Calculated properties

unsupported 6-cation-layer HfO<sub>2</sub> (-111) slab cleaved from the monoclinic P21/c phase, 2 Hf of the second cation layer replaced by Lu, with 1 O vacancy, per 44 Å² cell, no adsorbates
functional: r2SCAN on r2SCAN+rVV10 geometries
remark: not checked against measurements
solution energy (taking up bixbyite Lu2O3 and giving off monoclinic HfO2): 0.596 eV per Lu
change in vacuum-level discontinuity on dopant incorporation (surface near the dopants minus remote surface): -0.17 eV